Calculated properties

3C-SiC in F-43m, magnesium incorporated on the silicon sublattice (Mg_Si), 3C polytype, charge 0, spin 1, about C3v symmetry, nucleus: C with 3 Si at 1.84 to 1.86 Å and 1 Mg at 2.14 Å, with the most spin, mean of 3 alike by HSE06 hybrid DFT → carbon-13 contact hyperfine coupling 19.9 MHz, dipolar part of the ¹³C hyperfine interaction, (A∥ − A_iso)/2 20.5 MHz, net unpaired spin inside the atomic Voronoi polyhedron 0.432 electrons, s-projected spin magnetization within the atom's PAW sphere 0.013 electrons, net p-electron spin within the atom's projector augmented-wave sphere 0.236 electrons